First-principles data

At the B3LYP-D4/C-PCM level, the fourth intermediate in the aqueous cleavage of the Si-N bond of Si(NH2)2(OH)-NH2 (a cluster model of silicon nitride) by HF with HCl (3 further explicit waters, etchant at 1 mol/L, its parts already together, associative path; at this point: adduct) shows a Si-N distance (bond to the leaving group) of 1.954 Å, a Si-F distance (new bond) of 1.720 Å and an angle between the new bond and the bond to the leaving group of 86 degrees.